Calculated properties

NiHfO3 in R3c / HSE / calculated electronic band gap: 5.21 eV
ZnNb₅S₁₂ in No. 13 / optB88-vdW / calculated electronic band gap: 0.00 eV
Ag₇GeS₆ in No. 198 / HSE / calculated electronic band gap: 0.00 eV
chromium nitride (CrN) in No. 187, NSP calculation / r²SCAN / calculated electronic band gap: 0.00 eV
V₃Ni₄ in No. 139 / r²SCAN / calculated electronic band gap: 0.00 eV
ordered WTe₀.₅Se₁.₅ in No. 164 / HSE / calculated electronic band gap: 0.82 eV
Na₂Ir₃O₉ in No. 63 / r²SCAN / calculated electronic band gap: 0.00 eV
LiScNiGe in F-43m / HSE / calculated electronic band gap: 0.87 eV
InNHF in No. 164 / HSE06+D3 / calculated electronic band gap: 2.83 eV
titanium(IV) carbonate (Ti(CO₃)₂) in No. 205 / r²SCAN / calculated electronic band gap: 2.59 eV
ZnGaAlTeSe₃ in No. 1 / HSE / calculated electronic band gap: 2.62 eV
Sr₃Si₂O₇ in No. 14 / HSE / calculated electronic band gap: 5.85 eV
silica (SiO₂) in No. 122 / HSE / calculated electronic band gap: 7.71 eV [measured: SiO2 (phase not stated): band gap = 9.0 eV (300 K)]
Zr₁₁N₁₅ in No. 12 / r²SCAN / calculated electronic band gap: 0.00 eV
MoTeSe in No. 187, start: r²SCAN / GW (G₀W₀@r2SCAN) / calculated electronic band gap: 0.73 eV
In₂SbSe₂ in No. 12 / HSE / calculated electronic band gap: 1.05 eV